Computed values

| compound | space group | method | result |
|---|---|---|---|
| sodium thallium osmium oxide (Na2Tl3OsO6) | #12 | r2SCAN meta-GGA | mean Bader basin volume (Na) 8.6 Å³; mean Bader basin volume (Tl) 23.8 Å³; mean Bader basin volume (Os) 9.8 Å³; mean Bader basin volume (O) 14.0 Å³ |
| Fe5Nb(PO4)6 | P1 | r2SCAN+U | mean Bader basin volume (Fe) 8.9 Å³; mean Bader basin volume (Nb) 8.9 Å³; mean Bader basin volume (P) 2.8 Å³; mean Bader basin volume (O) 15.3 Å³ |
| RbK2GeF8 | #10 | r2SCAN meta-GGA | mean Bader basin volume (Rb) 26.7 Å³; mean Bader basin volume (K) 18.1 Å³; mean Bader basin volume (Ge) 5.4 Å³; mean Bader basin volume (F) 15.1 Å³ |
| La-Cu-Ag compound La2Cu2Ag3 | #12 | r2SCAN meta-GGA | mean Bader basin volume (La) 23.0 Å³; mean Bader basin volume (Cu) 18.0 Å³; mean Bader basin volume (Ag) 22.4 Å³ |
| calcium actinium tin nitride (CaAcSnN3) | #59 | r2SCAN meta-GGA | mean Bader basin volume (Ca) 12.8 Å³; mean Bader basin volume (Ac) 21.8 Å³; mean Bader basin volume (Sn) 14.5 Å³; mean Bader basin volume (N) 16.8 Å³ |
| C30H22N4O8 | P-1 | r2SCAN+rVV10 | mean Bader basin volume (C) 9.4 Å³; mean Bader basin volume (H) 4.8 Å³; mean Bader basin volume (O) 17.5 Å³; mean Bader basin volume (N) 14.7 Å³ |
| francium mercury antimonide (Fr4HgSb2) | #166 | r2SCAN+rVV10 | mean Bader basin volume (Fr) 51.2 Å³; mean Bader basin volume (Hg) 39.4 Å³; mean Bader basin volume (Sb) 61.7 Å³ |
| zinc iron tin oxide (ZnFeSnO4) | #91 | r2SCAN+U | mean Bader basin volume (Zn) 8.8 Å³; mean Bader basin volume (Fe) 12.2 Å³; mean Bader basin volume (Sn) 9.8 Å³; mean Bader basin volume (O) 13.1 Å³ |
| lithium palladium silicide (LiPd6Si4) | #187 | r2SCAN meta-GGA | mean Bader basin volume (Li) 3.8 Å³; mean Bader basin volume (Pd) 17.7 Å³; mean Bader basin volume (Si) 13.2 Å³ |
| MnSbTe | #14 | r2SCAN+rVV10 | mean Bader basin volume (Mn) 14.0 Å³; mean Bader basin volume (Sb) 31.3 Å³; mean Bader basin volume (Te) 34.3 Å³ |
| tetragonal TaO(PO4) | - | r2SCAN meta-GGA | mean Bader basin volume (Ta) 9.2 Å³; mean Bader basin volume (P) 2.6 Å³; mean Bader basin volume (O) 14.3 Å³ |
| CaRu2GeN | #63 | r2SCAN meta-GGA | mean Bader basin volume (Ca) 12.5 Å³; mean Bader basin volume (Ru) 17.8 Å³; mean Bader basin volume (Ge) 16.1 Å³; mean Bader basin volume (N) 12.9 Å³ |
| MgZn2SeO6 | #15 | r2SCAN meta-GGA | mean Bader basin volume (Mg) 4.6 Å³; mean Bader basin volume (Zn) 10.2 Å³; mean Bader basin volume (Se) 6.3 Å³; mean Bader basin volume (O) 12.4 Å³ |
| La4RhSe2S | #10 | r2SCAN+rVV10 | mean Bader basin volume (La) 22.9 Å³; mean Bader basin volume (Rh) 32.2 Å³; mean Bader basin volume (Se) 33.0 Å³; mean Bader basin volume (S) 28.5 Å³ |
| ruthenium gallium phosphide (Ru2GaP) | #123 | r2SCAN meta-GGA | mean Bader basin volume (Ru) 14.4 Å³; mean Bader basin volume (Ga) 11.0 Å³; mean Bader basin volume (P) 11.7 Å³ |
| Ca4O3(OH)2 | #164 | r2SCAN+rVV10 | mean Bader basin volume (Ca) 11.6 Å³; mean Bader basin volume (O) 16.4 Å³; mean Bader basin volume (H) 2.3 Å³ |
| thallium yttrium bromide (Tl5YBr8) | #1 | r2SCAN+rVV10 | mean Bader basin volume (Tl) 31.3 Å³; mean Bader basin volume (Y) 15.3 Å³; mean Bader basin volume (Br) 35.0 Å³ |
| Sr6Bi2PN | #14 | r2SCAN+rVV10 | mean Bader basin volume (Sr) 21.9 Å³; mean Bader basin volume (Bi) 65.3 Å³; mean Bader basin volume (P) 39.3 Å³; mean Bader basin volume (N) 22.6 Å³ |
| Y8NSe3S4 | #166 | r2SCAN meta-GGA | mean Bader basin volume (Y) 15.5 Å³; mean Bader basin volume (N) 18.9 Å³; mean Bader basin volume (Se) 30.0 Å³; mean Bader basin volume (S) 27.6 Å³ |
| CH2O2·HF | Pnma | r2SCAN+rVV10 | mean Bader basin volume (C) 5.8 Å³; mean Bader basin volume (H) 2.4 Å³; mean Bader basin volume (O) 15.4 Å³; mean Bader basin volume (F) 18.0 Å³ |
| V-Ru-Ga compound VRu6Ga5 | #71 | r2SCAN meta-GGA | mean Bader basin volume (V) 9.1 Å³; mean Bader basin volume (Ru) 16.3 Å³; mean Bader basin volume (Ga) 10.9 Å³ |
| thorium plutonium selenide (Th2PuSe3) | #164 | r2SCAN+rVV10 | mean Bader basin volume (Th) 24.1 Å³; mean Bader basin volume (Pu) 22.1 Å³; mean Bader basin volume (Se) 28.1 Å³ |
| Zr-Ru-Ga compound ZrRu3Ga2 | #123 | r2SCAN meta-GGA | mean Bader basin volume (Zr) 12.2 Å³; mean Bader basin volume (Ru) 17.7 Å³; mean Bader basin volume (Ga) 11.7 Å³ |
| La-Pd-Al compound LaPd8Al4 | #139 | r2SCAN meta-GGA | mean Bader basin volume (La) 19.3 Å³; mean Bader basin volume (Pd) 20.1 Å³; mean Bader basin volume (Al) 7.2 Å³ |
| titanium gallium aluminum carbide (Ti4GaAlC2) | #187 | r2SCAN meta-GGA | mean Bader basin volume (Ti) 9.9 Å³; mean Bader basin volume (Ga) 22.0 Å³; mean Bader basin volume (Al) 22.5 Å³; mean Bader basin volume (C) 13.0 Å³ |
| SrB2S3O13 | Pnma | r2SCAN meta-GGA | mean Bader basin volume (Sr) 16.6 Å³; mean Bader basin volume (B) 1.1 Å³; mean Bader basin volume (S) 3.4 Å³; mean Bader basin volume (O) 14.9 Å³ |
| BaTa2O6 | P4/mmm | r2SCAN meta-GGA | mean Bader basin volume (Ba) 19.7 Å³; mean Bader basin volume (Ta) 9.2 Å³; mean Bader basin volume (O) 14.3 Å³ |
| Sc4GaCBi | #63 | r2SCAN meta-GGA | mean Bader basin volume (Sc) 12.2 Å³; mean Bader basin volume (Ga) 37.7 Å³; mean Bader basin volume (C) 16.6 Å³; mean Bader basin volume (Bi) 41.6 Å³ |
| Ba-Au-In compound BaAuIn | #187 | r2SCAN meta-GGA | mean Bader basin volume (Ba) 28.5 Å³; mean Bader basin volume (Au) 34.5 Å³; mean Bader basin volume (In) 30.7 Å³ |
| ω-Hf | - | r2SCAN meta-GGA | mean Bader basin volume (Hf) 22.1 Å³ |
| LiBC2O4F2 | Cmcm | r2SCAN meta-GGA | mean Bader basin volume (Li) 3.1 Å³; mean Bader basin volume (B) 1.1 Å³; mean Bader basin volume (C) 5.2 Å³; mean Bader basin volume (O) 16.3 Å³; mean Bader basin volume (F) 15.2 Å³ |
| La4Bi2PTe | #10 | r2SCAN+rVV10 | mean Bader basin volume (La) 24.4 Å³; mean Bader basin volume (Bi) 45.4 Å³; mean Bader basin volume (P) 36.4 Å³; mean Bader basin volume (Te) 42.0 Å³ |